First-principles data

monoclinic Sr$_3$Al$_2$Sb$_4$ (No. 15) by r²SCAN+rVV10 → elastic constant C$_{46}$ -0.5 GPa